First-principles data

* gaseous HfCpH2, name: (cyclopentadienyl)dihydridohafnium: binary-encounter-Bethe (BEB) theory on Hartree-Fock orbitals with an ωB97M-V threshold (remark: not checked against measurements; Hartree-Fock's electronic state may differ from DFT's) total electron-impact ionization cross section at 8 eV 0.275 Å², total electron-impact ionization cross section at 10 eV 0.723 Å², total electron-impact ionization cross section at 12 eV 2.01 Å², total electron-impact ionization cross section at 15 eV 4.06 Å², total electron-impact ionization cross section at 20 eV 7.56 Å², total electron-impact ionization cross section at 30 eV 12.3 Å²
* gaseous AlCl2(OH2), name: aquadichloroaluminium: binary-encounter-Bethe (BEB) theory on Hartree-Fock orbitals with an ωB97M-V threshold (remark: not checked against measurements) total electron-impact ionization cross section at 8 eV 0.0711 Å², total electron-impact ionization cross section at 10 eV 0.473 Å², total electron-impact ionization cross section at 12 eV 0.817 Å², total electron-impact ionization cross section at 15 eV 2.31 Å², total electron-impact ionization cross section at 20 eV 5.02 Å², total electron-impact ionization cross section at 30 eV 8.49 Å²
* gaseous Mg(NH2), name: amidomagnesium: binary-encounter-Bethe (BEB) theory on Hartree-Fock orbitals with an ωB97M-V threshold (remark: not checked against measurements) total electron-impact ionization cross section at 8 eV 0.315 Å², total electron-impact ionization cross section at 10 eV 1.03 Å², total electron-impact ionization cross section at 12 eV 1.81 Å², total electron-impact ionization cross section at 15 eV 2.80 Å², total electron-impact ionization cross section at 20 eV 4.16 Å², total electron-impact ionization cross section at 30 eV 5.56 Å²
* gaseous Sn(vinyl), name: vinyltin: binary-encounter-Bethe (BEB) theory on Hartree-Fock orbitals with an ωB97M-V threshold (remark: not checked against measurements) total electron-impact ionization cross section at 8 eV 0.426 Å², total electron-impact ionization cross section at 10 eV 1.20 Å², total electron-impact ionization cross section at 12 eV 2.32 Å², total electron-impact ionization cross section at 15 eV 3.82 Å², total electron-impact ionization cross section at 20 eV 5.97 Å², total electron-impact ionization cross section at 30 eV 8.52 Å²
* gaseous AlH(iBu), name: hydrido(isobutyl)aluminium: binary-encounter-Bethe (BEB) theory on Hartree-Fock orbitals with an ωB97M-V threshold (remark: not checked against measurements) total electron-impact ionization cross section at 8 eV 0.272 Å², total electron-impact ionization cross section at 10 eV 0.771 Å², total electron-impact ionization cross section at 12 eV 1.37 Å², total electron-impact ionization cross section at 15 eV 2.89 Å², total electron-impact ionization cross section at 20 eV 6.28 Å², total electron-impact ionization cross section at 30 eV 10.9 Å²
* gaseous Sn(allyl)2, name: bis(allyl)tin: binary-encounter-Bethe (BEB) theory on Hartree-Fock orbitals with an ωB97M-V threshold (remark: not checked against measurements) total electron-impact ionization cross section at 8 eV 0.0988 Å², total electron-impact ionization cross section at 10 eV 1.10 Å², total electron-impact ionization cross section at 12 eV 2.50 Å², total electron-impact ionization cross section at 15 eV 4.70 Å², total electron-impact ionization cross section at 20 eV 8.80 Å², total electron-impact ionization cross section at 30 eV 14.6 Å²
* gaseous Al(NH3), name: amminealuminium: binary-encounter-Bethe (BEB) theory on Hartree-Fock orbitals with an ωB97M-V threshold (remark: not checked against measurements; a structure keeps a stray imaginary mode) total electron-impact ionization cross section at 8 eV 2.79 Å², total electron-impact ionization cross section at 10 eV 4.31 Å², total electron-impact ionization cross section at 12 eV 5.55 Å², total electron-impact ionization cross section at 15 eV 6.78 Å², total electron-impact ionization cross section at 20 eV 8.06 Å², total electron-impact ionization cross section at 30 eV 9.24 Å²
* gaseous Si(OH)2(OEt), name: ethoxodihydroxosilicon: binary-encounter-Bethe (BEB) theory on Hartree-Fock orbitals with an ωB97M-V threshold (remark: not checked against measurements) total electron-impact ionization cross section at 8 eV 0.0245 Å², total electron-impact ionization cross section at 10 eV 0.270 Å², total electron-impact ionization cross section at 12 eV 0.494 Å², total electron-impact ionization cross section at 15 eV 1.18 Å², total electron-impact ionization cross section at 20 eV 3.53 Å², total electron-impact ionization cross section at 30 eV 7.61 Å²
* gaseous MoCp2F, name: bis(cyclopentadienyl)fluoromolybdenum: binary-encounter-Bethe (BEB) theory on Hartree-Fock orbitals with an ωB97M-V threshold (remark: not checked against measurements; its ionization threshold is unsure; Hartree-Fock's electronic state may differ from DFT's) total electron-impact ionization cross section at 8 eV 0.275 Å², total electron-impact ionization cross section at 10 eV 0.989 Å², total electron-impact ionization cross section at 12 eV 2.52 Å², total electron-impact ionization cross section at 15 eV 4.81 Å², total electron-impact ionization cross section at 20 eV 10.0 Å², total electron-impact ionization cross section at 30 eV 18.1 Å²
* gaseous AlMeBr, name: bromo(methyl)aluminium: binary-encounter-Bethe (BEB) theory on Hartree-Fock orbitals with an ωB97M-V threshold (remark: not checked against measurements) total electron-impact ionization cross section at 8 eV 0.0708 Å², total electron-impact ionization cross section at 10 eV 0.469 Å², total electron-impact ionization cross section at 12 eV 1.03 Å², total electron-impact ionization cross section at 15 eV 2.57 Å², total electron-impact ionization cross section at 20 eV 5.30 Å², total electron-impact ionization cross section at 30 eV 8.39 Å²
* gaseous Cu(dmap)2, name: bis(1-dimethylamino-2-propoxo)copper: binary-encounter-Bethe (BEB) theory on Hartree-Fock orbitals with an ωB97M-V threshold (remark: not checked against measurements; its ionization threshold is unsure; Hartree-Fock's electronic state may differ from DFT's) total electron-impact ionization cross section at 8 eV 0.0575 Å², total electron-impact ionization cross section at 10 eV 0.222 Å², total electron-impact ionization cross section at 12 eV 0.991 Å², total electron-impact ionization cross section at 15 eV 3.32 Å², total electron-impact ionization cross section at 20 eV 10.0 Å², total electron-impact ionization cross section at 30 eV 20.8 Å²
* gaseous Ta(SH)4, name: tetrakis(sulfanyl)tantalum: binary-encounter-Bethe (BEB) theory on Hartree-Fock orbitals with an ωB97M-V threshold (remark: not checked against measurements; Hartree-Fock's electronic state may differ from DFT's) total electron-impact ionization cross section at 8 eV 0.0680 Å², total electron-impact ionization cross section at 10 eV 0.315 Å², total electron-impact ionization cross section at 12 eV 1.18 Å², total electron-impact ionization cross section at 15 eV 4.18 Å², total electron-impact ionization cross section at 20 eV 9.29 Å², total electron-impact ionization cross section at 30 eV 15.4 Å²
* gaseous BCl(NH3), name: amminechloroboron: binary-encounter-Bethe (BEB) theory on Hartree-Fock orbitals with an ωB97M-V threshold (remark: not checked against measurements) total electron-impact ionization cross section at 8 eV 0.237 Å², total electron-impact ionization cross section at 10 eV 0.900 Å², total electron-impact ionization cross section at 12 eV 1.46 Å², total electron-impact ionization cross section at 15 eV 2.61 Å², total electron-impact ionization cross section at 20 eV 4.38 Å², total electron-impact ionization cross section at 30 eV 6.86 Å²
* gaseous AsH(NMe2), name: (dimethylamido)hydridoarsenic: binary-encounter-Bethe (BEB) theory on Hartree-Fock orbitals with an ωB97M-V threshold (remark: not checked against measurements) total electron-impact ionization cross section at 8 eV 0.195 Å², total electron-impact ionization cross section at 10 eV 0.598 Å², total electron-impact ionization cross section at 12 eV 1.25 Å², total electron-impact ionization cross section at 15 eV 2.51 Å², total electron-impact ionization cross section at 20 eV 5.04 Å², total electron-impact ionization cross section at 30 eV 8.75 Å²
* gaseous Ta(SH)3, name: tris(sulfanyl)tantalum: binary-encounter-Bethe (BEB) theory on Hartree-Fock orbitals with an ωB97M-V threshold (remark: not checked against measurements; Hartree-Fock's electronic state may differ from DFT's; a ground state's spin is unsure) total electron-impact ionization cross section at 8 eV 0.0566 Å², total electron-impact ionization cross section at 10 eV 0.588 Å², total electron-impact ionization cross section at 12 eV 1.52 Å², total electron-impact ionization cross section at 15 eV 3.91 Å², total electron-impact ionization cross section at 20 eV 8.05 Å², total electron-impact ionization cross section at 30 eV 12.9 Å²
* gaseous Sn(SiH3), name: (silyl)tin: binary-encounter-Bethe (BEB) theory on Hartree-Fock orbitals with an ωB97M-V threshold (remark: not checked against measurements) total electron-impact ionization cross section at 8 eV 0.226 Å², total electron-impact ionization cross section at 10 eV 1.30 Å², total electron-impact ionization cross section at 12 eV 2.38 Å², total electron-impact ionization cross section at 15 eV 4.02 Å², total electron-impact ionization cross section at 20 eV 6.46 Å², total electron-impact ionization cross section at 30 eV 9.06 Å²
* gaseous AlMe2(NEt2), name: (diethylamido)dimethylaluminium: binary-encounter-Bethe (BEB) theory on Hartree-Fock orbitals with an ωB97M-V threshold (remark: not checked against measurements) total electron-impact ionization cross section at 8 eV 0.00559 Å², total electron-impact ionization cross section at 10 eV 0.397 Å², total electron-impact ionization cross section at 12 eV 0.969 Å², total electron-impact ionization cross section at 15 eV 2.73 Å², total electron-impact ionization cross section at 20 eV 7.75 Å², total electron-impact ionization cross section at 30 eV 14.9 Å²
* gaseous Ru(C6H6)(C4H6), name: (benzene)(butadiene)ruthenium: binary-encounter-Bethe (BEB) theory on Hartree-Fock orbitals with an ωB97M-V threshold (remark: not checked against measurements; Hartree-Fock's electronic state may differ from DFT's) total electron-impact ionization cross section at 8 eV 0.329 Å², total electron-impact ionization cross section at 10 eV 1.23 Å², total electron-impact ionization cross section at 12 eV 2.83 Å², total electron-impact ionization cross section at 15 eV 5.85 Å², total electron-impact ionization cross section at 20 eV 11.5 Å², total electron-impact ionization cross section at 30 eV 20.0 Å²
* gaseous Fe(CO)4(NH3), name: amminetetracarbonyliron: binary-encounter-Bethe (BEB) theory on Hartree-Fock orbitals with an ωB97M-V threshold (remark: not checked against measurements; its ionization threshold is unsure; Hartree-Fock's electronic state may differ from DFT's) total electron-impact ionization cross section at 8 eV 0.157 Å², total electron-impact ionization cross section at 10 eV 0.627 Å², total electron-impact ionization cross section at 12 eV 1.05 Å², total electron-impact ionization cross section at 15 eV 1.71 Å², total electron-impact ionization cross section at 20 eV 3.78 Å², total electron-impact ionization cross section at 30 eV 8.82 Å²
* gaseous RhCp(C4H6), name: (butadiene)(cyclopentadienyl)rhodium: binary-encounter-Bethe (BEB) theory on Hartree-Fock orbitals with an ωB97M-V threshold (remark: not checked against measurements; Hartree-Fock's electronic state may differ from DFT's) total electron-impact ionization cross section at 8 eV 0.189 Å², total electron-impact ionization cross section at 10 eV 0.961 Å², total electron-impact ionization cross section at 12 eV 2.17 Å², total electron-impact ionization cross section at 15 eV 4.69 Å², total electron-impact ionization cross section at 20 eV 9.86 Å², total electron-impact ionization cross section at 30 eV 17.6 Å²
* gaseous SiH2(OiPr), name: dihydrido(isopropoxo)silicon: binary-encounter-Bethe (BEB) theory on Hartree-Fock orbitals with an ωB97M-V threshold (remark: not checked against measurements) total electron-impact ionization cross section at 8 eV 0.0426 Å², total electron-impact ionization cross section at 10 eV 0.367 Å², total electron-impact ionization cross section at 12 eV 0.653 Å², total electron-impact ionization cross section at 15 eV 1.60 Å², total electron-impact ionization cross section at 20 eV 4.36 Å², total electron-impact ionization cross section at 30 eV 8.65 Å²
* gaseous Fe(CO)3(PH3), name: tricarbonyl(phosphine)iron: binary-encounter-Bethe (BEB) theory on Hartree-Fock orbitals with an ωB97M-V threshold (remark: not checked against measurements; Hartree-Fock's electronic state may differ from DFT's; a ground state's spin is unsure) total electron-impact ionization cross section at 8 eV 0.0806 Å², total electron-impact ionization cross section at 10 eV 0.282 Å², total electron-impact ionization cross section at 12 eV 0.609 Å², total electron-impact ionization cross section at 15 eV 1.33 Å², total electron-impact ionization cross section at 20 eV 3.67 Å², total electron-impact ionization cross section at 30 eV 8.36 Å²
* gaseous SiPh(OMe)2, name: dimethoxo(phenyl)silicon: binary-encounter-Bethe (BEB) theory on Hartree-Fock orbitals with an ωB97M-V threshold (remark: not checked against measurements) total electron-impact ionization cross section at 8 eV 0.169 Å², total electron-impact ionization cross section at 10 eV 0.643 Å², total electron-impact ionization cross section at 12 eV 1.56 Å², total electron-impact ionization cross section at 15 eV 3.58 Å², total electron-impact ionization cross section at 20 eV 8.08 Å², total electron-impact ionization cross section at 30 eV 15.4 Å²
* gaseous RuCpEt, name: (cyclopentadienyl)(ethyl)ruthenium: binary-encounter-Bethe (BEB) theory on Hartree-Fock orbitals with an ωB97M-V threshold (remark: not checked against measurements; Hartree-Fock's electronic state may differ from DFT's) total electron-impact ionization cross section at 8 eV 0.348 Å², total electron-impact ionization cross section at 10 eV 1.05 Å², total electron-impact ionization cross section at 12 eV 2.49 Å², total electron-impact ionization cross section at 15 eV 4.79 Å², total electron-impact ionization cross section at 20 eV 9.41 Å², total electron-impact ionization cross section at 30 eV 16.1 Å²